First-principles data

Ga3 Ni2 Ru1 Zr3 (space group P-62m) by r2SCAN → gallium 4s occupation number per atom 1.1, occupied Ga 4s band center relative to the Fermi level -7.05 eV, gallium 4p occupation number per atom 2.4, occupied Ga 4p band center relative to the Fermi level -2.87 eV
Al4 Cu5 Zn1 (space group P4/mmm) by r2SCAN → copper 3d occupation number per atom 9.7, occupied Cu 3d band center relative to the Fermi level -4.45 eV, zinc 3d occupation number per atom 10, occupied Zn 3d band center relative to the Fermi level -8.10 eV, aluminum 3p occupation number per atom 2.6, occupied Al 3p band center relative to the Fermi level -4.90 eV
F18 Nb3 O1 Rb5 (space group I4cm) by r2SCAN → fluorine 2p occupation number per atom 5.6, mean energy of the filled fluorine 2p states measured from the valence band edge -1.73 eV
Al1 Pt5 (space group C2/m) by r2SCAN → platinum 5d occupation number per atom 9.0, occupied Pt 5d band center relative to the Fermi level -3.53 eV, aluminum 3p occupation number per atom 2.2, occupied Al 3p band center relative to the Fermi level -5.21 eV
Ge12 Pt4 Y1 (space group Im-3) by r2SCAN → yttrium 4d occupation number per atom 1.9, occupied Y 4d band center relative to the Fermi level -2.66 eV, platinum 5d occupation number per atom 8.9, occupied Pt 5d band center relative to the Fermi level -3.96 eV, germanium 4s occupation number per atom 1.5, occupied Ge 4s band center relative to the Fermi level -8.29 eV
La2TiPd3Sn4 (space group P-4m2) by r2SCAN → lanthanum 5d occupation number per atom 2.0, occupied La 5d band center relative to the Fermi level -2.18 eV, lanthanum 4f occupation number per atom 0.2, occupied La 4f band center relative to the Fermi level -1.46 eV, titanium 3d occupation number per atom 2.7, occupied Ti 3d band center relative to the Fermi level -1.22 eV
TiCo6As4 (space group P-6m2) by r2SCAN → titanium 3d occupation number per atom 2.9, occupied Ti 3d band center relative to the Fermi level -2.22 eV, cobalt 3d occupation number per atom 7.9, occupied Co 3d band center relative to the Fermi level -2.16 eV, arsenic 4s occupation number per atom 1.6, occupied As 4s band center relative to the Fermi level -12.83 eV
B6 Ba2 Ca1 O12 (space group R-3c) by r2SCAN → barium 5p occupation number per atom 5.9, mean energy of the filled barium 5p states measured from the valence band edge -9.96 eV, boron 2p occupation number per atom 1.1, mean energy of the filled boron 2p states measured from the valence band edge -4.71 eV, oxygen 2p occupation number per atom 5.0, mean energy of the filled oxygen 2p states measured from the valence band edge -2.65 eV
Cl3 Cs3 Ge2 I4 (space group Imm2) by r2SCAN+rVV10 → cesium 5p occupation number per atom 6.0, mean energy of the filled cesium 5p states measured from the valence band edge -8.33 eV, germanium 4s occupation number per atom 1.9, mean energy of the filled germanium 4s states measured from the valence band edge -7.08 eV, germanium 4p occupation number per atom 1.7, iodine 5p occupation number per atom 5.4
Sr2CaSnN (space group P4/mmm) by r2SCAN+rVV10 → tin 5s occupation number per atom 1.7, occupied Sn 5s band center relative to the Fermi level -6.29 eV, tin 5p occupation number per atom 4.0, occupied Sn 5p band center relative to the Fermi level -0.72 eV, nitrogen 2p occupation number per atom 4.8, occupied N 2p band center relative to the Fermi level -0.99 eV
In2Te2S (space group I41md) by r2SCAN+rVV10 → indium 5s occupation number per atom 1.1, mean energy of the filled indium 5s states measured from the valence band edge -5.98 eV, indium 5p occupation number per atom 1.6, tellurium 5s occupation number per atom 1.7, mean energy of the filled tellurium 5s states measured from the valence band edge -10.73 eV, tellurium 5p occupation number per atom 4.3
Al2 Fe3 Ga1 (space group Pmmm) by r2SCAN → aluminum 3p occupation number per atom 2.4, occupied Al 3p band center relative to the Fermi level -4.19 eV
Cu1 Nb2 Pd1 (space group P4/mmm) by r2SCAN → niobium 4d occupation number per atom 4.3, occupied Nb 4d band center relative to the Fermi level -2.27 eV, palladium 4d occupation number per atom 9.2, occupied Pd 4d band center relative to the Fermi level -3.93 eV, copper 3d occupation number per atom 9.6, occupied Cu 3d band center relative to the Fermi level -3.32 eV
Pd6 Pt1 W1 (space group Amm2) by r2SCAN → tungsten 5d occupation number per atom 4.6, occupied W 5d band center relative to the Fermi level -3.46 eV, palladium 4d occupation number per atom 9.3, occupied Pd 4d band center relative to the Fermi level -3.01 eV, platinum 5d occupation number per atom 8.9, occupied Pt 5d band center relative to the Fermi level -3.67 eV
Hf1 Ni3 P2 (space group C2/m) by r2SCAN → hafnium 5d occupation number per atom 3.3, occupied Hf 5d band center relative to the Fermi level -3.64 eV, nickel 3d occupation number per atom 8.8, occupied Ni 3d band center relative to the Fermi level -2.73 eV, phosphorus 3p occupation number per atom 3.8, occupied P 3p band center relative to the Fermi level -5.74 eV
B3 Ca4 K1 O9 (space group Ama2) by r2SCAN → potassium 3p occupation number per atom 5.9, mean energy of the filled potassium 3p states measured from the valence band edge -12.27 eV, boron 2p occupation number per atom 1.0, mean energy of the filled boron 2p states measured from the valence band edge -4.08 eV, oxygen 2p occupation number per atom 5.1, mean energy of the filled oxygen 2p states measured from the valence band edge -2.42 eV